Calculated properties

[HSE06] MgGa2SnN4 (No. 31): net spin moment = 0.00 μB per atom
[r²SCAN] CuTiVS4 (Pmma) (remark: the magnetic order is undecided): net spin moment = 0.28 μB per atom
[r²SCAN+U] orthorhombic perovskite CaVO3: maximum local magnetic moment = 0.75 μ_B, net magnetization = 0.00 T, magnetic energy difference ΔE = E_other − E_FM (lowest-energy other order) = -35 meV per magnetic atom
[vdW-DF3-opt2] TaNb3Te8 (No. 10): volume = 26.4 Å3/atom
[linear response in PBEsol] Sr3Cu2Si3 (No. 38): electron-phonon coupling constant λ = 0.54
[r²SCAN] Pd3Se2 (No. 155): minimum over directions of the phonon-limited resistivity ρ at 300 K (r2SCAN, with SOC correction if any) = 25.50 μΩ-cm
[HSE06] CaZn2O3 (Cmc21): calculated direct band gap = 3.47 eV
[r²SCAN0] KCaBO3 (No. 15): net spin moment = 0.00 μB per atom
[r²SCAN] KCuMnSe3 (No. 11), (001) surface: γ_surf = 0.26 J m-2
[HSE06] Sr3In2N4 (No. 52): volume = 18.2 Å3/atom
[r²SCAN+rVV10] Mg(OH)F (Pnma): r2SCAN-BTE phonon thermal conductivity at 300 K, maximised over all directions = 15.56 W/(m·K)
[vdW-DF-cx] Sr2Bi2S5 (P-3m1): heat of formation = -1.21 eV/atom
[ensemble Monte Carlo (on r²SCAN's valleys corrected by HSE06)] Li2HgGeO4 (Pmn21), bands: hse06, direction: fastest, kelvin: 600, field: 100, length: 50: electron peak velocity v_peak at 600 K = 1.71 10⁷ cm/s, electric field to reach 90% of the maximum electron drift velocity at 600 K = 390 kV/cm, field E_p at the maximum of the 600 K electron velocity-field curve = 540 kV/cm, percentage fall in electron velocity from its maximum on doubling the field at 600 K = 27 %, drift velocity of electrons at 600 K in an electric field of 100 kV/cm = 0.50 10⁷ cm/s, mean electron energy ⟨E⟩ (F = 100 kV/cm, T = 600 K) = 0.089 eV
[G0W0@r²SCAN] Ba3Sc2O6 (I4/mmm): calculated difference between the direct and fundamental G0W0 band gaps without excitonic effects = 0.00 eV
[r²SCAN] Sc2AlTi2N3 (No. 194): volume = 12.3 Å3/atom
[r²SCAN] Ba3SbBO3 (No. 194): density = 4.96 g/cc, ΔE vs. competing phases = -49 meV per atom, cohesive energy = 5.46 eV/atom
[r²SCAN] Ta2ZnGa2Al3 (No. 115): volume = 15.4 Å3/atom
[LDA] TiOF (P4/mmm): bulk modulus = 224 GPa
[r²SCAN] BaCuSn2 (No. 63), (150) surface: E_vac − E_F = 3.51 eV
[HSE06] Lu2UO6 (No. 71): volume = 12.0 Å3/atom
[r²SCAN] Mg2Cd5In5 (No. 12): Drude plasma frequency calculated with r2SCAN = 8.22 eV, 300 K resistivity of 8-nm-wide square nanowires calculated with the r²SCAN functional = 24.0 μΩ-cm, phonon-limited resistivity at 77 K from the Ziman formula (r2SCAN) = 2.82 μΩ-cm, Drude relaxation time at 300 K (r2SCAN) = 5.8 fs, temperature coefficient of resistivity (TCR) due to electron-phonon scattering at 300 K, calculated with r2SCAN = 0.340 % per K, ratio of the largest to the smallest principal resistivity = 1.14
[r²SCAN+rVV10] Li8SiO6 (No. 185): density = 2.26 g/cc, ΔE vs. competing phases = -3 meV per atom, cohesive energy = 4.68 eV/atom
[r²SCAN+rVV10] Cu2In2TeS3 (No. 5): κ_ph,a (300 K, r2SCAN BTE) = 6.58 W/(m·K), κ_ph(300 K) parallel to b from the Peierls–Boltzmann equation at the r²SCAN level = 6.18 W/(m·K), lattice contribution to the c-axis thermal conductivity at 300 K from Boltzmann transport theory at the r2SCAN level = 6.77 W/(m·K), κ-weighted median phonon MFP (r2SCAN, BTE, 300 K) = 138.2 nm, isotopically pure average lattice thermal conductivity at 300 K (r2SCAN, BTE) = 6.47 W/(m·K), 4ph scattering rate Γ_4ph normalised by the total rate for heat-carrying modes at 300 K (BTE with r2SCAN force constants) = 16.7 %
[r²SCAN] Mg2InN (No. 194), (0001) surface: γ_surf = 0.70 J m-2